Computed values

[AM05] rhombohedral HfMg (No. 166), point defect V_{Hf}^0, 32 atoms/cell: density of states within about 0.4 eV of the Fermi level = 0.823 states/eV per atom
[GGA-PBEsol] orthorhombic WMo2O9 (No. 65) (remark: doubtful): density of states within about 0.4 eV of the Fermi level = 0.090 states/eV per atom
[GGA-PBEsol] monoclinic NbTiSi4 (No. 11): density of states within about 0.4 eV of the Fermi level = 0.400 states/eV per atom
[LDA] LiC6 (P6/mmm): density of states within about 0.4 eV of the Fermi level = 0.157 states/eV per atom
[GGA-PBE] orthorhombic MoTa2 (No. 69): density of states within about 0.4 eV of the Fermi level = 0.885 states/eV per atom
[PBE+D3(BJ)] trigonal NbTaSSe3 (No. 156) (remark: doubtful): density of states within about 0.4 eV of the Fermi level = 0.666 states/eV per atom
[GGA-PBEsol] orthorhombic Ni4Pd2Pt3Fe3 (No. 25), point defect Mn_{Ni} (site 4 of 4), Mn doping level: 25%: density of states within about 0.4 eV of the Fermi level = 0.952 states/eV per atom, spin polarisation near the Fermi level = -44.93 %, net spin moment of the cell = 16.71 μB, largest spin moment on one atom = 3.492 μB
[GGA-PBEsol] tetragonal Ni2MgO4 (No. 88): density of states within about 0.4 eV of the Fermi level = 0.356 states/eV per atom, spin polarisation near the Fermi level = 75.43 %, largest spin moment on one atom = 0.722 μB
[r²SCAN] tetragonal FeTiSr2O6 (No. 123), point defect Pt_{Ti}, site fraction 1/4: density of states within about 0.4 eV of the Fermi level = 0.087 states/eV per atom, spin polarisation near the Fermi level = 29.98 %, largest spin moment on one atom = 3.230 μB
[WC] trigonal CuNiCo (No. 156), point defect Li_{Cu}, Li doping level: 11.1%: density of states within about 0.4 eV of the Fermi level = 1.038 states/eV per atom, spin polarisation near the Fermi level = -62.80 %, net spin moment of the cell = 19.2 μB, largest spin moment on one atom = 1.601 μB
[optB88-vdW] orthorhombic Nb2TaCN2 (No. 44), point defect Hf_{Nb} (site 2 of 2), (001) biaxial strain ε_∥ = +1.5% (ordered-cell indexing), 10% Hf: density of states within about 0.4 eV of the Fermi level = 0.362 states/eV per atom
[r²SCAN] orthorhombic ordered Hf0.5Ti0.5Si2 (No. 22): density of states within about 0.4 eV of the Fermi level = 0.325 states/eV per atom
[optB88-vdW] tetragonal Zr2N (No. 136): density of states within about 0.4 eV of the Fermi level = 0.522 states/eV per atom
[r²SCAN] cubic Ga2PdLi (No. 225), point defect V_{Li}^0, 32 atoms/cell: density of states within about 0.4 eV of the Fermi level = 0.238 states/eV per atom
[r²SCAN] hexagonal Pb3Pt2FeTh3 (No. 174): density of states within about 0.4 eV of the Fermi level = 0.617 states/eV per atom, energy of mixing from ThPtPb and ThFePb in the P-62m structure = 38.47 meV/atom
[GGA-PBEsol] cubic InIr3 (No. 221), point defect Zn_{In}, site fraction 1/8: density of states within about 0.4 eV of the Fermi level = 0.981 states/eV per atom